ωB97X-D3(BJ) predicts that gaseous As(SMe)3 (name: tris(methanethiolato)arsine) has a distance from the As centre to the nearest ligand S atom of 2.216 angstrom, a longest As–S distance from the central atom to a ligand of 2.223 angstrom, a min ∠S-As-S of 92 ° and a maximum S-As-S angle of 102 °.